DFT-r2SCAN predicts that MgTe (space group F-43m) has a density of 3.73 g/cm³ and a cohesive energy of 3.05 eV/atom. Experiment gives MgTe (phase not stated) a cohesive energy of 132 kcal/mol (four-coordinate structure). Experiment gives MgTe (wurtzite, P63mc) a density of 3.85 g/cm³.
DFT-PBEsol predicts that Ti3As (space group No. 223) has a density of 5.96 g/cm³ and a states at Fermi level of 1.53 per eV per atom.
DFT-r2SCAN predicts that CaAuSi (space group No. 194) has a density of 6.69 g/cm³, an energy above competing phases of 38 meV/atom, a cohesive energy of 4.10 eV/atom and a states at Fermi level of 0.44 per eV per atom.
DFT-r2SCAN predicts that Bi2HgSe2Cl4 (space group No. 58) has a density of 6.14 g/cm³, an energy above competing phases of 2 meV/atom and a cohesive energy of 2.54 eV/atom.
DFT-r2SCAN predicts that CaZn2As2 (space group No. 164) has a density of 5.12 g/cm³, an energy above competing phases of -95 meV/atom and a cohesive energy of 2.96 eV/atom. Measurements on CaZn2As2 (P-3m1) find a density of 5.06 g/cm³ (CaAl2Si2 type, X-ray density, X-ray diffraction).
DFT-r2SCAN gives Tc4MnFeGe2 (space group No. 123) a density of 9.99 g/cm³, a cohesive energy of 5.25 eV/atom and a states at Fermi level of 0.435 per eV per atom.
r²SCAN+rVV10 predicts that K3NaAu2As2 (space group No. 12) has a density of 5.03 g/cm³, an energy above competing phases of 30 meV/atom and a cohesive energy of 2.77 eV/atom.
DFT-r2SCAN gives Suzuki-type Na6MgCl8 a density of 2.13 g/cm³, an energy above competing phases of -5 meV/atom and a cohesive energy of 3.35 eV/atom.
r²SCAN+rVV10 predicts that CuTe (space group No. 164) has a density of 6.77 g/cm³, a cohesive energy of 3.38 eV/atom and a states at Fermi level of 0.524 per eV per atom. In experiments on CuTe (Pmmn), the cohesive energy is 578 kJ/mol (heats of formation). In experiments on CuTe (orthorhombic, Pmmn), the density is 7.09 g/cm³ (298 K).
DFT-r2SCAN gives Yb2Ga (space group No. 62) a density of 8.88 g/cm³, an energy above competing phases of -20 meV/atom, a cohesive energy of 2.78 eV/atom and a states at Fermi level of 1.62 per eV per atom.
r²SCAN+rVV10 predicts that B2SeS (space group R3m) has a density of 3.68 g/cm³, an energy above competing phases of 31 meV/atom and a cohesive energy of 4.92 eV/atom.
DFT-r2SCAN predicts that Mo4P3Se (space group No. 187) has a density of 7.70 g/cm³, an energy above competing phases of 140 meV/atom, a cohesive energy of 4.93 eV/atom and a states at Fermi level of 0.35 per eV per atom.
r²SCAN+rVV10 gives LiPO3 (space group No. 40) a density of 2.08 g/cm³, an energy above competing phases of 33 meV/atom and a cohesive energy of 5.20 eV/atom. In experiments on LiPO3 (monoclinic, P2/c), the density is 2.461 g/cm³.
DFT-r2SCAN gives L12 TaRh3 (space group Pm-3m) a density of 14.10 g/cm³, a cohesive energy of 6.72 eV/atom and a states at Fermi level of 0.467 per eV per atom.
DFT-PBEsol gives NiSi3 (space group No. 160) a density of 4.01 g/cm³ and a states at Fermi level of 0.40 per eV per atom.
r²SCAN+rVV10 predicts that 2H-WTe2 (space group P63/mmc) has a density of 9.46 g/cm³, an energy above competing phases of 31 meV/atom and a cohesive energy of 4.55 eV/atom. Experiment gives WTe2 (Pmn21) a density of 9.43 g/cm³.